Relaxed structures from a DFT study of an O vacancy near the interface of amorphous Al2O3 on monolayer WSe2

They can include metastable forms and reference structures, such as a clean host or a free molecule. Learned potentials proposed many of the starting structures, and made any amorphous part.

A periodic cell (Al64H8O99Se32W16), relaxed in r2SCAN+rVV10:
219
Lattice="13.1978 0 0 0 11.4296 0 0 0 19.3007" pbc="T T T"
Se 0.701 0.856 1.633
Se 3.986 0.87 1.583
Se 7.301 0.88 1.59
Se 10.597 0.882 1.631
Se 2.328 3.718 1.595
Se 5.643 3.715 1.592
Se 8.936 3.739 1.632
Se 0.673 6.581 1.603
Se 3.987 6.559 1.558
Se 7.302 6.57 1.574
Se 10.59 6.61 1.639
Se 2.329 9.438 1.574
Se 5.64 9.445 1.554
Se 8.95 9.451 1.584
Se 12.234 9.456 1.605
Se 12.221 3.762 1.671
W 5.64 5.63 3.243
W 3.994 8.468 3.214
W 7.283 8.485 3.225
W 5.641 11.347 3.241
W 0.699 2.776 3.291
W 3.985 2.772 3.26
W 7.287 2.775 3.276
W 10.577 2.784 3.304
W 2.342 5.626 3.25
W 8.934 5.643 3.283
W 12.236 5.655 3.307
W 0.688 8.485 3.258
W 10.587 8.508 3.279
W 2.356 11.336 3.261
W 8.932 11.346 3.268
W 12.248 11.346 3.291
Se 0.716 0.865 4.936
Se 4.003 0.864 4.925
Se 7.276 0.862 4.931
Se 2.351 3.735 4.942
Se 5.63 3.734 4.928
Se 0.707 6.582 4.935
Se 3.994 6.578 4.901
Se 7.271 6.601 4.917
Se 2.37 9.409 4.895
Se 5.623 9.429 4.883
Se 8.905 9.429 4.909
Se 12.248 9.442 4.944
Se 10.577 0.864 4.951
Se 8.92 3.736 4.961
Se 12.243 3.737 4.97
Se 10.578 6.611 4.956
H 1.733 11.03 7.094
H 1.334 8.314 7.296
H 9.559 6.239 7.365
O 12.389 0.619 7.702
H 7.466 8.481 7.746
O 7.008 9.338 7.807
O 9.734 10.328 7.757
O 1.485 10.448 7.824
O 1.398 2.294 7.898
O 9.435 5.465 7.92
Al 10.656 0.484 8.045
O 1.279 7.647 7.996
O 11.98 5.996 8.114
O 6.848 6.168 8.119
O 4.209 7.53 8.081
O 6.629 0.42 8.3
O 9.112 1.171 8.272
O 4.322 1.966 8.338
O 7.083 3.423 8.313
O 12.174 9.015 8.318
O 11.618 3.218 8.366
Al 8.061 10.889 8.396
Al 12.983 2.211 8.483
O 4.384 4.765 8.516
Al 5.333 8.95 8.461
O 4.23 10.307 8.573
Al 13.02 10.597 8.637
Al 5.386 3.332 8.69
Al 12.782 7.357 8.668
Al 10.917 4.77 8.797
Al 7.929 5.008 8.794
Al 5.055 0.427 8.944
Al 5.347 6.343 8.883
Al 2.65 2.055 9.005
Al 2.71 7.352 8.996
Al 10.622 9.512 9.021
Al 8.273 2.389 9.136
Al 2.475 10.287 9.374
O 9.3 3.775 9.55
O 11.369 11.076 9.66
O 2.246 5.895 9.841
O 5.888 8.033 9.82
O 2.748 0.51 9.915
O 9.994 8.274 9.985
O 0.747 10.148 10.089
O 8.424 10.446 10.139
Al 3.568 4.676 10.156
O 2.863 8.667 10.195
O 13.163 1.766 10.252
O 2.525 3.219 10.371
O 12.951 7.183 10.431
O 5.324 3.389 10.506
O 7.724 1.736 10.647
O 7.593 5.124 10.646
O 10.72 5.536 10.642
O 4.89 5.929 10.643
O 5.111 0.626 10.687
Al 0.918 5.977 11.109
Al 11.956 0.765 11.191
Al 9.244 4.572 11.222
Al 8.68 8.927 11.172
O 0.105 4.382 11.288
Al 11.057 7.314 11.28
Al 8.537 0.284 11.447
Al 6.111 1.825 11.539
Al 1.058 2.724 11.486
Al 5.755 7.655 11.494
Al 3.529 0.631 11.599
Al 6.015 4.76 11.571
O 10.209 0.907 11.741
Al 0.012 9.855 11.681
Al 2.949 8.632 11.985
O 7.007 8.826 12.019
O 11.646 9.016 11.969
O 10.404 3.525 12.104
O 9.327 7.472 12.059
Al 11.759 4.698 12.15
O 1.94 1.192 12.331
O 3.577 10.36 12.352
O 1.982 6.274 12.456
O 7.053 0.401 12.551
O 6.603 3.308 12.628
O 6.452 6.354 12.64
O 4.385 7.81 12.631
O 1.29 8.931 12.571
O 9.071 10.071 12.582
O 12.407 1.79 12.697
O 11.806 6.432 12.714
O 4.39 1.876 12.769
O 4.5 4.773 13.014
Al 10.537 2.069 13.148
O 1.797 3.498 13.081
O 8.736 5.125 13.12
Al 8.151 6.794 13.108
Al 10.693 9.781 13.291
Al 7.361 9.634 13.613
Al 13.002 0.401 13.724
Al 2.581 5.145 13.69
Al 2.704 1.926 13.825
O 8.712 2.213 13.766
O 12.159 4.193 13.832
Al 4.997 6.457 13.796
Al 5.177 3.2 13.893
Al 7.915 3.784 13.859
Al 7.497 0.992 14.131
Al 3.941 10.353 14.08
O 11.182 11.273 14.154
Al 1.18 8.928 14.32
Al 0.466 3.517 14.351
Al 11.843 6.965 14.367
O 7.909 8.017 14.372
O 10.905 8.507 14.531
O 5.591 9.949 14.576
O 3.304 0.43 14.806
O 0.868 1.807 14.823
O 3.541 6.194 14.816
O 2.887 9.08 14.848
O 0.458 10.463 14.802
O 7.959 10.869 14.786
O 6.137 1.783 14.925
O 10.952 2.209 14.941
O 3.643 3.149 14.923
O 6.527 4.282 14.86
O 1.357 4.906 15.035
O 0.231 7.604 15.015
Al 11.192 3.974 15.352
O 11.113 5.857 15.545
O 5.831 6.935 15.452
Al 10.684 0.582 15.782
O 9.414 4.103 15.953
Al 7.563 7.584 16.1
O 12.76 3.559 16.256
Al 4.381 6.4 16.332
Al 10.576 8.84 16.265
O 8.996 1.143 16.434
Al 5.779 10.119 16.365
O 9.943 10.412 16.534
Al 8.248 10.872 16.545
Al 3.226 0.484 16.585
O 12.283 0.514 16.604
Al 6.594 4.642 16.567
O 9.392 7.629 16.643
Al 0.218 10.539 16.622
Al 6.074 1.725 16.693
Al 0.365 1.861 16.698
Al 3.589 3.42 16.671
Al 0.844 4.764 16.706
Al 9.641 5.852 16.715
Al 3.048 8.935 16.664
Al 0.227 7.766 16.841
O 7.191 9.188 16.8
O 7.745 5.913 16.878
O 4.09 10.363 16.927
O 4.802 4.747 16.973
O 12.17 9.009 17.004
O 6.604 0.117 17.068
O 1.544 0.462 17.082
O 4.325 1.831 17.135
Al 8.959 2.76 17.051
O 1.374 9.138 17.068
O 7.143 3.054 17.267
O 1.948 3.467 17.256
O 3.75 7.571 17.366
O 0.415 6.212 17.517
O 10.239 2.78 18.244
O 10.448 5.383 18.21
H 11.339 5.739 18.311
O 12.838 2.151 18.432
H 11.837 2.303 18.378
H 10.422 3.738 18.43
H -0.001 2.866 18.977

A periodic cell (Al64H8O99Se32W16), relaxed in r2SCAN+rVV10:
219
Lattice="13.1978 0 0 0 11.4296 0 0 0 19.3007" pbc="T T T"
Se 4.03 1.042 1.539
Se 7.345 1.048 1.542
Se 5.686 3.884 1.549
Se 4.035 6.729 1.517
Se 7.346 6.736 1.532
Se 2.376 9.613 1.53
Se 5.684 9.613 1.509
Se 8.993 9.616 1.54
Se 0.747 1.026 1.59
Se 10.641 1.043 1.587
Se 2.374 3.884 1.553
Se 8.98 3.904 1.587
Se 12.268 3.922 1.618
Se 0.72 6.75 1.565
Se 10.632 6.773 1.588
Se 12.276 9.625 1.557
W 2.4 0.083 3.219
W 5.685 0.086 3.195
W 8.976 0.083 3.222
W 12.292 0.084 3.246
W 0.742 2.943 3.249
W 4.031 2.941 3.219
W 7.331 2.94 3.23
W 2.397 5.791 3.206
W 5.686 5.797 3.203
W 8.98 5.809 3.239
W 4.04 8.642 3.171
W 0.732 8.668 3.211
W 7.325 8.652 3.182
W 10.633 8.671 3.234
W 10.623 2.946 3.258
W 12.271 5.815 3.259
Se 2.412 9.59 4.849
Se 5.67 9.602 4.841
Se 0.756 1.032 4.901
Se 4.049 1.033 4.882
Se 7.32 1.029 4.887
Se 10.621 1.026 4.909
Se 2.395 3.899 4.902
Se 5.677 3.9 4.887
Se 8.964 3.897 4.913
Se 12.284 3.899 4.926
Se 0.754 6.758 4.866
Se 4.042 6.75 4.858
Se 7.317 6.768 4.877
Se 10.62 6.775 4.916
Se 8.948 9.598 4.862
Se 12.29 9.612 4.901
H 1.289 7.326 7.017
H 1.901 10.618 7.069
H 9.547 6.157 7.369
O 12.406 0.522 7.692
H 7.443 8.404 7.724
O 6.982 9.258 7.799
O 9.733 10.263 7.757
O 1.407 2.252 7.924
O 9.42 5.378 7.916
O 1.555 10.346 7.924
O 1.246 7.444 7.984
Al 10.669 0.419 8.07
O 11.959 5.891 8.141
O 6.828 6.073 8.107
O 4.195 7.44 8.104
O 6.608 0.341 8.295
O 9.107 1.099 8.25
O 11.595 3.106 8.343
O 7.073 3.338 8.318
O 12.159 8.924 8.303
O 4.296 1.858 8.386
Al 8.052 10.822 8.379
Al 12.985 2.124 8.465
O 4.376 4.665 8.512
Al 5.328 8.856 8.497
Al 13.056 10.484 8.6
Al 5.373 3.23 8.688
Al 12.75 7.27 8.67
O 4.23 10.198 8.714
Al 10.889 4.659 8.797
Al 7.915 4.929 8.797
Al 5.337 6.247 8.893
Al 5.057 0.336 8.999
Al 2.682 7.21 8.985
Al 10.621 9.445 9.019
Al 2.62 1.929 9.056
Al 8.278 2.312 9.125
Al 2.472 10.152 9.516
O 9.309 3.692 9.551
O 11.373 11.005 9.652
O 5.912 7.92 9.828
O 2.244 5.744 9.857
O 2.696 0.418 10.02
O 9.957 8.219 9.977
O 0.711 10.038 10.102
O 8.38 10.397 10.123
Al 3.586 4.538 10.165
O 13.153 1.724 10.25
O 2.774 8.452 10.257
O 2.503 3.105 10.424
O 12.949 7.13 10.432
O 5.296 3.338 10.514
O 7.721 1.686 10.64
O 7.588 5.026 10.644
O 4.856 5.85 10.647
O 5.1 0.608 10.726
O 10.688 5.465 10.676
Al 0.886 5.899 11.057
Al 11.942 0.711 11.173
Al 9.235 4.456 11.245
Al 8.609 8.886 11.156
O 0.068 4.35 11.31
Al 10.978 7.277 11.295
Al 8.522 0.226 11.45
Al 6.131 1.787 11.544
Al 0.988 2.716 11.494
Al 5.704 7.632 11.513
Al 6.016 4.717 11.568
Al 3.525 0.559 11.661
O 10.207 0.855 11.68
Al 13.165 9.775 11.681
O 9.262 7.441 12.046
Al 2.723 8.052 12.031
O 6.932 8.813 12.023
O 11.573 9.008 11.97
O 10.402 3.425 12.159
Al 11.704 4.662 12.177
O 2.02 6.332 12.396
O 3.545 10.359 12.365
O 1.825 1.104 12.494
O 8.989 10.04 12.547
O 7.03 0.393 12.561
O 6.587 3.269 12.639
O 6.441 6.311 12.63
O 1.224 8.852 12.597
O 12.45 1.752 12.689
O 11.754 6.422 12.72
O 4.351 7.724 12.666
O 4.298 1.879 12.795
O 4.476 4.747 13.028
O 1.805 3.509 13.063
O 8.729 5.078 13.112
Al 8.131 6.74 13.118
Al 10.554 1.882 13.222
Al 10.613 9.842 13.278
Al 0.299 0.492 13.464
Al 7.298 9.595 13.62
Al 2.627 5.115 13.692
O 8.702 2.16 13.784
O 12.176 4.204 13.834
Al 5.027 6.413 13.828
Al 2.744 1.944 13.889
Al 5.181 3.18 13.908
Al 7.937 3.741 13.891
Al 3.897 10.298 14.049
O 10.806 11.394 14.093
Al 7.484 0.955 14.151
Al 1.137 8.967 14.335
Al 0.479 3.556 14.369
Al 11.789 7.013 14.356
O 7.875 7.976 14.37
O 10.865 8.568 14.525
O 5.54 9.892 14.589
O 0.444 10.543 14.731
O 3.299 0.406 14.831
O 0.939 1.864 14.838
O 3.547 6.183 14.819
O 7.889 10.816 14.804
O 6.116 1.773 14.927
O 6.524 4.283 14.853
O 2.839 9.059 14.863
O 10.948 2.251 14.995
O 3.65 3.175 14.957
O 1.366 4.956 15.009
O 0.177 7.641 15.009
Al 11.182 3.996 15.331
O 11.079 5.877 15.521
O 5.823 6.912 15.479
Al 10.621 0.598 15.763
O 9.369 4.123 15.91
Al 7.542 7.583 16.113
O 12.792 3.594 16.234
Al 10.529 8.879 16.265
O 8.92 1.15 16.4
Al 4.361 6.402 16.351
Al 5.734 10.106 16.37
Al 3.196 0.481 16.603
O 12.227 0.511 16.575
Al 6.587 4.654 16.563
O 9.371 7.643 16.637
O 9.893 10.432 16.598
Al 0.177 10.57 16.578
Al 8.199 10.864 16.558
Al 6.05 1.721 16.698
Al 0.277 1.85 16.654
Al 3.6 3.446 16.713
Al 0.865 4.818 16.697
Al 9.621 5.865 16.703
Al 3.007 8.938 16.669
Al 0.176 7.8 16.831
O 7.144 9.173 16.82
O 7.738 5.917 16.897
Al 8.929 2.769 17.007
O 4.814 4.764 16.994
O 12.133 9.052 16.977
O 1.327 9.171 17.038
O 4.05 10.356 16.959
O 6.557 0.107 17.078
O 1.497 0.492 17.069
O 4.301 1.834 17.151
O 7.119 3.059 17.258
O 1.995 3.61 17.316
O 3.69 7.563 17.37
O 0.359 6.247 17.502
O 10.206 2.799 18.202
O 10.453 5.393 18.185
H 11.359 5.721 18.247
H 11.77 2.331 18.334
O 12.776 2.176 18.393
H 10.389 3.759 18.388
H 13.137 2.92 18.896

A periodic cell (Al64H8O99Se32W16, charge +2), relaxed in r2SCAN+rVV10:
219
Lattice="13.1978 0 0 0 11.4296 0 0 0 19.3007" pbc="T T T"
Se 0.553 0.749 1.614
Se 3.839 0.758 1.579
Se 7.149 0.771 1.598
Se 2.178 3.609 1.596
Se 5.496 3.604 1.601
Se 8.785 3.628 1.644
Se 3.835 6.447 1.563
Se 0.521 6.464 1.604
Se 7.148 6.455 1.583
Se 10.435 6.49 1.645
Se 2.18 9.322 1.571
Se 5.487 9.331 1.558
Se 8.794 9.338 1.585
Se 12.085 9.335 1.592
Se 10.444 0.778 1.653
Se 12.062 3.659 1.683
W 3.839 8.355 3.218
W 7.129 8.37 3.23
W 5.487 11.233 3.243
W 0.545 2.665 3.287
W 3.834 2.658 3.26
W 7.139 2.663 3.291
W 10.428 2.696 3.32
W 2.191 5.517 3.255
W 5.484 5.519 3.252
W 8.779 5.532 3.297
W 12.088 5.548 3.317
W 0.537 8.371 3.254
W 10.439 8.396 3.276
W 2.206 11.226 3.252
W 8.765 11.222 3.276
W 12.124 11.219 3.277
Se 7.115 0.747 4.939
Se 10.45 0.736 4.917
Se 0.579 0.753 4.925
Se 3.847 0.752 4.923
Se 2.199 3.621 4.94
Se 5.471 3.621 4.933
Se 0.563 6.479 4.944
Se 3.838 6.47 4.911
Se 7.112 6.489 4.928
Se 2.211 9.303 4.896
Se 5.465 9.314 4.885
Se 8.756 9.304 4.909
Se 12.104 9.322 4.94
Se 8.765 3.634 4.98
Se 12.104 3.633 4.977
Se 10.429 6.506 4.959
H 1.563 8.211 7.171
H 1.784 11.288 7.199
Al 10.602 0.385 7.414
H 7.463 8.771 7.403
H 9.549 6.333 7.482
O 12.323 0.638 7.684
O 6.99 9.551 7.738
O 9.798 10.199 7.756
O 1.568 10.637 7.881
O 9.134 1.061 7.98
O 1.402 2.135 7.977
O 9.535 5.5 7.96
O 1.456 7.756 8.022
O 7.003 3.414 8.188
O 6.999 6.118 8.226
O 4.355 7.621 8.156
O 11.822 3.397 8.277
O 12.115 6.174 8.303
O 12.282 9.106 8.335
O 4.334 2.011 8.38
Al 8.143 10.905 8.35
O 6.811 0.68 8.521
Al 12.961 2.194 8.505
O 4.397 4.89 8.528
Al 5.422 9.037 8.551
Al 5.347 3.435 8.651
Al 11.056 4.856 8.737
Al 12.97 7.532 8.699
O 4.362 10.433 8.653
Al 13.073 10.706 8.672
Al 8.063 2.143 8.818
Al 8.044 4.862 8.786
Al 5.484 6.388 8.896
Al 5.152 0.551 9.033
Al 2.676 2.075 9.076
Al 2.852 7.432 9.06
Al 10.739 9.591 9.103
O 9.285 3.477 9.214
Al 2.559 10.404 9.41
O 11.538 11.033 9.749
O 2.376 5.993 9.93
O 6.119 8.124 9.854
O 2.806 0.593 10.086
O 0.847 10.259 10.128
O 8.384 10.495 10.1
Al 3.689 4.737 10.224
O 10.155 8.415 10.193
O 2.994 8.786 10.235
O 13.121 1.829 10.342
O 2.504 3.326 10.358
O 5.281 3.49 10.494
O 10.697 5.342 10.508
O 0.133 7.563 10.511
O 7.917 1.955 10.674
O 7.741 4.793 10.684
O 5.054 6.016 10.655
O 5.198 0.729 10.764
Al 9.031 3.542 10.961
Al 1.023 6.075 11.143
Al 10.396 6.941 11.147
Al 11.914 0.611 11.196
O 0.041 4.569 11.221
Al 8.474 9.006 11.18
Al 0.983 3.015 11.34
Al 0.181 9.194 11.34
Al 8.571 0.274 11.465
Al 5.816 7.672 11.52
Al 6.197 1.926 11.592
Al 6.148 4.77 11.592
Al 3.614 0.65 11.726
O 10.207 0.897 11.701
O 8.822 7.348 11.794
Al 3.121 8.772 12.03
O 10.372 3.382 12.124
Al 11.597 4.713 12.055
O 6.846 9.027 12.108
O 12.098 10.117 12.141
O 7.118 0.548 12.536
O 1.973 6.245 12.544
O 11.504 6.589 12.542
O 9.096 10.065 12.485
O 3.759 10.409 12.451
O 4.426 7.794 12.644
O 1.43 8.952 12.564
O 1.962 0.912 12.678
O 6.6 3.344 12.661
O 6.487 6.346 12.676
O 12.446 1.406 12.772
O 4.339 1.949 12.819
O 1.753 3.445 12.998
O 4.492 4.826 13.053
Al 10.566 1.831 13.303
Al 8.115 6.773 13.258
Al 10.692 10.076 13.274
Al 0.514 0.637 13.713
O 12.182 4.285 13.716
Al 2.677 5.167 13.732
O 8.919 5.339 13.661
Al 7.218 9.66 13.744
Al 5.024 6.485 13.83
Al 2.824 2.019 13.905
O 8.735 2.295 13.856
Al 5.281 3.29 13.956
O 10.618 0.107 14.189
Al 7.511 1.087 14.158
Al 11.723 7.071 14.243
Al 3.956 10.443 14.208
Al 0.478 3.628 14.331
Al 8.232 3.93 14.33
Al 1.184 8.997 14.298
O 7.883 8.102 14.397
O 10.871 8.671 14.387
O 5.561 9.96 14.72
O 0.466 10.578 14.713
O 7.891 10.934 14.808
O 3.364 0.524 14.934
O 0.988 1.961 14.897
O 3.568 6.272 14.859
O 0.145 7.683 14.882
O 2.873 9.163 14.874
O 6.125 1.825 14.971
O 11.003 2.348 15.002
O 3.682 3.278 14.954
O 6.577 4.308 14.957
O 1.418 4.947 15.009
Al 11.22 4.082 15.293
O 11.098 5.931 15.459
O 5.867 6.964 15.488
Al 10.63 0.715 15.855
O 9.345 4.122 15.95
Al 7.563 7.649 16.138
O 12.789 3.679 16.196
Al 10.53 8.97 16.166
Al 4.398 6.486 16.374
O 8.952 1.238 16.501
Al 5.749 10.157 16.515
O 12.277 0.602 16.57
O 9.409 7.705 16.555
O 9.908 10.502 16.608
Al 0.187 10.623 16.576
Al 8.217 10.946 16.573
Al 3.224 0.564 16.707
Al 6.07 1.789 16.744
Al 0.353 1.956 16.717
Al 3.601 3.513 16.723
Al 6.582 4.729 16.66
Al 0.876 4.854 16.681
Al 9.642 5.94 16.663
Al 0.158 7.838 16.727
Al 3.017 9.004 16.697
O 7.771 5.984 16.938
O 12.139 9.113 16.868
O 7.189 9.239 16.865
O 4.8 4.841 17.041
O 1.319 9.193 16.979
O 4.05 10.425 17.033
O 6.581 0.176 17.14
O 1.513 0.529 17.097
O 4.322 1.926 17.202
Al 8.933 2.83 17.166
O 1.954 3.567 17.282
O 7.125 3.128 17.355
O 0.394 6.312 17.435
O 3.775 7.671 17.394
O 10.519 5.452 18.105
H 11.412 5.809 18.19
O 10.267 2.888 18.282
O 12.836 2.269 18.417
H 11.83 2.43 18.396
H 10.465 3.856 18.416
H 0.034 2.945 18.984

A periodic cell (Al64H8O99Se32W16), relaxed in r2SCAN+rVV10:
219
Lattice="13.1978 0 0 0 11.4296 0 0 0 19.3007" pbc="T T T"
Se 10.329 0.779 1.371
Se 3.683 0.794 1.51
Se 2.019 3.642 1.546
Se 5.343 3.627 1.538
Se 0.372 6.508 1.54
Se 3.674 6.471 1.522
Se 6.987 6.475 1.501
Se 2.025 9.35 1.52
Se 5.314 9.349 1.507
Se 0.397 0.758 1.591
Se 7.006 0.769 1.554
Se 8.656 3.653 1.579
Se 10.278 6.558 1.612
Se 8.616 9.42 1.573
Se 11.928 9.384 1.551
Se 11.873 3.686 1.653
W 10.251 2.529 3.217
W 0.389 2.698 3.229
W 3.681 2.683 3.207
W 6.988 2.691 3.212
W 2.021 5.549 3.207
W 5.346 5.542 3.195
W 8.623 5.598 3.23
W 0.397 8.4 3.207
W 3.675 8.383 3.176
W 6.921 8.358 3.174
W 10.282 8.446 3.226
W 2.088 11.242 3.207
W 5.286 11.239 3.189
W 11.851 11.311 3.208
W 8.795 11.396 3.198
W 11.941 5.63 3.259
Se 0.408 0.773 4.846
Se 6.984 0.763 4.85
Se 5.305 9.338 4.841
Se 8.577 9.401 4.808
Se 3.7 0.792 4.893
Se 2.035 3.647 4.883
Se 5.338 3.637 4.872
Se 8.643 3.649 4.879
Se 11.895 3.649 4.87
Se 0.408 6.519 4.912
Se 3.683 6.486 4.857
Se 6.962 6.503 4.891
Se 10.264 6.56 4.9
Se 2.052 9.326 4.862
Se 11.944 9.383 4.878
Se 10.347 0.761 5.014
H 7.42 9.026 7.007
H 1.605 8.017 7.097
H 1.855 11.145 7.131
Al 10.651 0.336 7.38
H 9.592 6.281 7.41
O 7.03 9.574 7.712
O 12.364 0.6 7.754
O 9.844 10.15 7.786
O 1.629 10.606 7.901
O 1.448 2.125 8.002
O 9.577 5.491 7.958
O 1.504 7.693 8.01
O 9.229 1.008 8.087
O 4.402 7.596 8.145
O 7.062 3.378 8.193
O 7.029 6.071 8.218
O 11.887 3.38 8.322
O 12.347 9.074 8.335
O 4.39 1.981 8.385
O 12.135 6.151 8.388
Al 8.21 10.878 8.368
Al 13.006 2.158 8.51
O 4.436 4.859 8.521
Al 5.49 9.008 8.506
O 6.88 0.67 8.551
Al 5.399 3.411 8.623
Al 11.074 4.814 8.741
Al 13.025 7.503 8.697
O 4.426 10.405 8.668
Al 13.136 10.671 8.688
Al 8.128 2.115 8.828
Al 8.089 4.835 8.759
Al 5.522 6.359 8.875
Al 5.218 0.525 9.035
Al 2.732 2.046 9.075
Al 2.902 7.405 9.05
Al 10.806 9.549 9.105
O 9.345 3.469 9.201
Al 2.628 10.381 9.407
O 6.166 8.112 9.838
O 11.623 10.948 9.813
O 2.437 5.97 9.938
O 2.866 0.569 10.095
O 0.921 10.238 10.144
O 8.411 10.463 10.123
Al 3.746 4.708 10.219
O 10.21 8.39 10.211
O 3.045 8.756 10.229
O 13.171 1.807 10.365
O 2.562 3.302 10.36
O 5.34 3.47 10.479
O 10.69 5.284 10.538
O 0.201 7.549 10.514
O 5.109 5.994 10.642
O 7.993 1.949 10.688
O 7.796 4.777 10.674
O 5.257 0.717 10.769
Al 9.122 3.569 10.948
Al 1.074 6.057 11.136
Al 10.435 6.908 11.146
Al 11.974 0.586 11.206
O 0.084 4.557 11.213
Al 8.526 8.979 11.182
Al 1.03 3.008 11.324
Al 0.237 9.175 11.348
Al 8.626 0.253 11.463
Al 5.862 7.648 11.497
Al 6.282 1.907 11.573
Al 6.207 4.745 11.57
Al 3.672 0.63 11.73
O 10.266 0.85 11.715
O 8.862 7.317 11.789
Al 3.175 8.759 12.02
O 10.439 3.337 12.129
Al 11.648 4.685 12.061
O 6.892 8.994 12.108
O 12.165 10.064 12.194
O 7.175 0.523 12.536
O 2.005 6.213 12.548
O 11.55 6.566 12.538
O 9.141 10.028 12.504
O 3.827 10.386 12.451
O 4.471 7.766 12.624
O 1.493 8.93 12.571
O 2.017 0.858 12.697
O 6.642 3.323 12.654
O 6.526 6.317 12.662
O 12.492 1.364 12.791
O 4.373 1.928 12.826
O 1.786 3.405 12.986
O 4.524 4.8 13.041
Al 8.151 6.741 13.248
Al 10.615 1.795 13.309
Al 10.741 10.047 13.293
O 8.952 5.298 13.627
Al 0.566 0.604 13.726
O 12.235 4.262 13.712
Al 2.72 5.136 13.724
Al 7.281 9.633 13.737
O 8.781 2.267 13.848
Al 5.06 6.461 13.81
Al 2.861 1.984 13.912
Al 5.318 3.258 13.94
O 10.662 0.079 14.208
Al 7.566 1.055 14.163
Al 11.77 7.054 14.243
Al 4.009 10.42 14.211
Al 0.522 3.591 14.334
Al 8.268 3.898 14.319
Al 1.236 8.975 14.305
O 7.938 8.07 14.388
O 10.91 8.644 14.407
O 5.616 9.937 14.717
O 0.519 10.552 14.729
O 3.605 6.253 14.843
O 7.946 10.902 14.809
O 3.422 0.498 14.946
O 1.05 1.932 14.9
O 3.729 3.251 14.946
O 6.612 4.281 14.943
O 0.188 7.664 14.88
O 2.928 9.14 14.876
O 6.176 1.797 14.965
O 11.049 2.326 14.999
O 1.478 4.902 15
Al 11.268 4.057 15.29
O 11.127 5.904 15.437
O 5.901 6.952 15.452
Al 10.69 0.702 15.872
O 9.38 4.099 15.924
Al 7.599 7.628 16.125
O 12.839 3.665 16.173
Al 10.582 8.943 16.19
Al 4.442 6.469 16.353
O 8.991 1.218 16.484
Al 5.799 10.128 16.516
O 12.343 0.599 16.574
Al 6.614 4.698 16.648
Al 9.664 5.912 16.632
O 9.45 7.682 16.563
O 9.963 10.482 16.62
Al 0.244 10.613 16.592
Al 8.271 10.923 16.579
Al 3.282 0.54 16.722
Al 6.124 1.762 16.742
Al 3.645 3.478 16.713
Al 0.933 4.821 16.675
Al 0.223 7.815 16.737
Al 3.071 8.986 16.704
Al 0.446 1.961 16.751
O 7.791 5.966 16.887
O 12.195 9.085 16.876
O 7.239 9.212 16.856
O 4.831 4.82 17.018
O 1.375 9.182 16.974
O 4.105 10.405 17.034
O 6.632 0.148 17.129
O 1.574 0.504 17.107
O 4.38 1.905 17.194
Al 8.979 2.812 17.16
O 1.982 3.477 17.238
O 7.171 3.107 17.337
O 0.606 6.314 17.408
O 3.866 7.669 17.379
O 10.499 5.377 18.055
O 10.362 2.849 18.2
O 12.892 2.299 18.408
H 11.88 2.431 18.384
H 10.531 3.818 18.374
H 10.602 5.97 18.808
H 0.069 2.901 19.067
